[DFT-r2SCAN] Th5InAs4 in R-3m: enthalpy of formation = -1.30 eV/atom
[r2SCAN+rVV10] CsGdIn7Ga3Te12 in I222: enthalpy of formation = -0.53 eV/atom
[DFT-HSE06] RaSn2O5 in P-1: magnetic moment per atom = 0.00 Bohr magnetons per atom
[r2SCAN+rVV10] FeTiTe in F-43m: B_0 = 162 GPa
[DFT-r2SCAN] Cs2PtHfTe4 in P2/m: enthalpy of formation = -0.88 eV/atom
[DFT-r2SCAN] MgBe2H6 in Ibam: magnetic moment per atom = 0.00 Bohr magnetons per atom
[the study of a defect (r2SCAN+rVV10, against HSE06's band edges)] Mg5Bi2Te2 in I-42d, H_i defect: defect formation energy at mid-gap under the most favorable growth conditions = 1.27 eV
[DFT-r2SCAN] Li10Mg3Zn7N10 in C222, (3 1 1) surface plane (remark: may be polar): surface energy = 1.20 J/m2